At the DFT-r2SCAN level, a hexagonal Pd₅La(101̄1) slab (space group P6/mmm) (terminated by a half-occupied layer of Pd, with Pd and LaPd₂ beneath) shows a vacuum work function of 4.3 eV.

At the DFT-r2SCAN level, the point defect V_F (q = 0) in α-barium hexafluorozirconate (Wyckoff 4e, x = 0.43, y = 0.6, z = 0.86, fluorine-rich growth conditions) shows an E_f (unrelaxed) of 6.38 eV and a net magnetic moment change Δμ of 1 μ_B.

According to DFT-HSE06, a random mixed crystal of ZnSnₓGe₁₋ₓP₂ (x = 0.5) (space group I4̄2d) has a theoretical electronic band gap of 1.9 eV.

At the r2SCAN with HSE06 band edges level, the point defect Hᵢ in orthorhombic CdMg₂S₃ (space group Fdd2) (optimal growth conditions for forming the defect) shows a ΔHf (EF = E_VBM + Eg/2) of 1.56 eV.